Simulation summary

crystal & space group & case & theory & remark & result \\
\hline
InGa2N2Sb & Cm & - & HSE & doubtful & density of states within about 0.4 eV of the Fermi level 0.123 states/eV per atom \\
YAg4Ga & F-43m & - & optB88-vdW & - & volume 19.8 Å³/atom \\
YTiPt$_4$Al$_2$ & P-6m2, #187 & on the lattice of YScPt4Al2 & r²SCAN & - & resistivity from phonons at 300 K (in the basal plane) 25.78 μΩ cm; resistivity from phonons at 300 K (along c) 80.09 μΩ cm; electron-phonon coupling constant λ 0.422; electrons' mean free path at 300 K 5.032 nm \\
ZrPd3 & I4/mmm & - & GGA-PBEsol & - & bulk modulus 192 GPa \\